| compound | symmetry | case | theory | index of refraction at λ = 800 nm with spin–orbit interaction (if hν is below the direct bandgap) | Δn at 800 nm (with SOC, for hν < direct Eg) |
|---|---|---|---|---|---|
| As12 P4 Si9 Te4 Zn10 | I-4 | gap: HSE06, wavelength: 800, thickness: 500 | r²SCAN with spin-orbit coupling, by independent particles and with the shift to HSE06's gap, at 800 nm | 3.40 | 0.022 |